Computed values

zinc-blende Ge0.5Si0.5, S atom occupying a Ge lattice site, ordered host, defect in charge state 0 | r2SCAN + T-matrix (remark: not checked against measurements; rough, as its electronic state depends on the k-points; the real, disordered material conducts heat much less well; rough, as a distortion around the defect is nearly unstable; sensitive to a small gap between the defect's levels) | lowest resonant phonon-scattering frequency (sharp or broad, from the scattering phase shifts) 1.4 THz
zinc(II) oxide (ZnO), interstitial Fe atom, net charge: +3, number of unpaired electrons: 5 | HSE06 (partly with r2SCAN force constants) + T-matrix (remark: not checked against measurements; the defect's scattering is probably a little low; a charged defect's resonance can depend on the cell's size; leaves out scattering by the defect's spin or reorientation) | lowest resonant phonon-scattering frequency (sharp or broad, from the scattering phase shifts) 1.6 THz
diamond cubic Si [Fd-3m], Zn on Si's site, neutral, 2 unpaired electrons | HSE06 (partly with r2SCAN force constants) + T-matrix (remark: not checked against measurements; leaves out scattering by the defect's spin or reorientation; rough, as its electronic state depends on the k-points) | lowest resonant phonon-scattering frequency (sharp or broad, from the scattering phase shifts) 2.7 THz
aluminum nitride (AlN), Ge atom occupying an Al lattice site, charge state +1 | PBEsol (partly with r2SCAN force constants) + T-matrix (remark: not checked against measurements; the defect's scattering is probably a little low; a charged defect's resonance can depend on the cell's size) | lowest resonant phonon-scattering frequency (sharp or broad, from the scattering phase shifts) 6.3 THz
β-gallium(III) oxide, Zr atom occupying a Ga lattice site, octahedral Ga site, +1 charge state | PBEsol (partly with r2SCAN force constants) + T-matrix (remark: not checked against measurements; the defect's scattering is probably a little low; a charged defect's resonance can depend on the cell's size) | lowest resonant phonon-scattering frequency (sharp or broad, from the scattering phase shifts) 2.8 THz
indium(III) arsenide (InAs), interstitial Al atom, charge state +3 | PBEsol (partly with r2SCAN force constants) + T-matrix (remark: not checked against measurements; the defect's scattering is probably a little low; a charged defect's resonance can depend on the cell's size; the host's gap nearly or wholly closes in this functional) | lowest resonant phonon-scattering frequency (sharp or broad, from the scattering phase shifts) 2.2 THz
gallium(III) arsenide (GaAs), O atom occupying an As lattice site, neutral, off-center O, 1 unpaired electron | HSE06 (partly with r2SCAN force constants) + T-matrix (remark: not checked against measurements; leaves out scattering by the defect's spin or reorientation) | lowest resonant phonon-scattering frequency (sharp or broad, from the scattering phase shifts) 3.6 THz
indium(III) phosphide (InP), B atom occupying a P lattice site, charge state -2 | PBEsol (partly with r2SCAN force constants) + T-matrix (remark: not checked against measurements; the defect's scattering is probably a little low; a charged defect's resonance can depend on the cell's size) | lowest resonant phonon-scattering frequency (sharp or broad, from the scattering phase shifts) 2.7 THz
zinc-blende CdTe [F-43m], Zn on Cd's site, neutral | r2SCAN + T-matrix (remark: not checked against measurements; a lower structure may have been missed; this charge state may not be the stable one) | lowest resonant phonon-scattering frequency (sharp or broad, from the scattering phase shifts) 1.6 THz
ZnInGaO4 [R3m], interstitial Fe, ordered model, charge +3, 5 unpaired electrons | r2SCAN + T-matrix (remark: not checked against measurements; the defect's scattering is probably a little low; a charged defect's resonance can depend on the cell's size; leaves out scattering by the defect's spin or reorientation; the real, disordered material conducts heat much less well) | lowest resonant phonon-scattering frequency (sharp or broad, from the scattering phase shifts) 1.8 THz
α-aluminum oxide, Ir atom occupying an Al lattice site, neutral charge state | r2SCAN + T-matrix (remark: not checked against measurements) | lowest resonant phonon-scattering frequency (sharp or broad, from the scattering phase shifts) 4.7 THz
3C-silicon carbide, Ca atom occupying a Si lattice site, net charge: +1, number of unpaired electrons: 3 | PBEsol (partly with r2SCAN force constants) + T-matrix (remark: not checked against measurements; the defect's scattering is probably a little low; a charged defect's resonance can depend on the cell's size; leaves out scattering by the defect's spin or reorientation; from a small supercell, whose images affect the defect strongly) | lowest resonant phonon-scattering frequency (sharp or broad, from the scattering phase shifts) 3.6 THz
aluminum arsenide (AlAs), La atom occupying an Al lattice site, neutral charge state | PBEsol (partly with r2SCAN force constants) + T-matrix (remark: not checked against measurements; from a small supercell, whose images affect the defect strongly) | lowest resonant phonon-scattering frequency (sharp or broad, from the scattering phase shifts) 0.86 THz
zinc(II) selenide (ZnSe), Be atom occupying a Zn lattice site, neutral charge state | HSE06 (partly with r2SCAN force constants) + T-matrix (remark: not checked against measurements; a lower structure may have been missed; this charge state may not be the stable one) | lowest resonant phonon-scattering frequency (sharp or broad, from the scattering phase shifts) 3.1 THz
zinc telluride (ZnTe), O atom occupying a Te lattice site, uncharged defect, oxygen relaxed away from the ideal site | PBEsol (partly with r2SCAN force constants) + T-matrix (remark: not checked against measurements) | lowest resonant phonon-scattering frequency (sharp or broad, from the scattering phase shifts) 2.4 THz
zinc-blende boron phosphide, Ge atom occupying a B lattice site, charge state +1 | r2SCAN + T-matrix (remark: not checked against measurements) | lowest resonant phonon-scattering frequency (sharp or broad, from the scattering phase shifts) 5.1 THz
c-boron nitride, interstitial H atom, neutral charge state with 1 unpaired electron | r2SCAN + T-matrix (remark: not checked against measurements; leaves out scattering by the defect's spin or reorientation) | lowest resonant phonon-scattering frequency (sharp or broad, from the scattering phase shifts) 13 THz
AlSb [F-43m], Hf on Al's site, charge +1 | PBEsol (partly with r2SCAN force constants) + T-matrix (remark: not checked against measurements; the defect's scattering is probably a little low; a charged defect's resonance can depend on the cell's size) | lowest resonant phonon-scattering frequency (sharp or broad, from the scattering phase shifts) 1.2 THz
rutile GeO2 [P42/mnm], N on O's site, charge -1 | PBEsol (partly with r2SCAN force constants) + T-matrix (remark: not checked against measurements; the defect's scattering is probably a little low; a charged defect's resonance can depend on the cell's size) | lowest resonant phonon-scattering frequency (sharp or broad, from the scattering phase shifts) 8.6 THz
zinc-blende GaSb [F-43m], O on Sb's site, charge -1, O relaxed off the site | r2SCAN + T-matrix (remark: not checked against measurements; the defect's scattering is probably a little low; a charged defect's resonance can depend on the cell's size) | lowest resonant phonon-scattering frequency (sharp or broad, from the scattering phase shifts) 1.5 THz
monoclinic hafnia, As atom occupying a Hf lattice site, charge state -1 | r2SCAN + T-matrix (remark: not checked against measurements; the defect's scattering is probably a little low; a charged defect's resonance can depend on the cell's size; the host's anharmonic force constants fit less well than usual) | lowest resonant phonon-scattering frequency (sharp or broad, from the scattering phase shifts) 8.0 THz
rutile SnO2 [P42/mnm], interstitial Cu, charge +2, 1 unpaired electron | HSE06 (partly with r2SCAN force constants) + T-matrix (remark: not checked against measurements; the defect's scattering is probably a little low; a charged defect's resonance can depend on the cell's size; leaves out scattering by the defect's spin or reorientation) | lowest resonant phonon-scattering frequency (sharp or broad, from the scattering phase shifts) 2.3 THz
C [Fd-3m], Hf on C's site, neutral | r2SCAN + T-matrix (remark: not checked against measurements) | lowest resonant phonon-scattering frequency (sharp or broad, from the scattering phase shifts) 3.4 THz